Simulation summary

Rh2Pd7 (space group P-31m), neutral Pd-on-Rh antisite, 27-atom cell
functional: DFT (PBEsol)
density of states within about 0.4 eV of the Fermi level: 1.713 states/eV per atom